DFT results

T2-MgAl₂C₂
functional: r2SCANh
heat of formation: -0.20 eV per atom